compound & symmetry & functional & conduction-band effective mass [m_0] \\
\hline
monoclinic NpP₂O₆F₂ & C2/m & r2SCAN+rVV10 & 6.50 \\
cubic HfVIrAl & F4̄3m & r2SCAN & 1.10 \\
monoclinic Mn₂VO₉ & P2₁ & r2SCAN+U+rVV10 & 6.70 \\
tetragonal ordered CaTe₀.₅Se₀.₅ & P4/mmm & r2SCAN+rVV10 & 0.37 \\
orthorhombic Ba₃In₂TeO₉ & Immm & r2SCAN & 0.24 \\
MgV2O4 & P1 & r2SCAN+U & 4.60 \\
tetragonal Zn₂SnS₄ & P4̄2m & r2SCAN & 0.26 \\
monoclinic Sn₂SiS₄ & P2₁/c & r2SCAN+rVV10 & 0.52 \\
alpha-magnesium arsenide & - & r2SCAN & 0.33 \\
orthorhombic Na₂Au₂SeS & Amm2 & r2SCAN & 0.51 \\
tetragonal KNaAmTaO₅ & P4/nmm & r2SCAN & 11.00 \\
Na2HPO4 & P21 & r2SCAN & 0.51 \\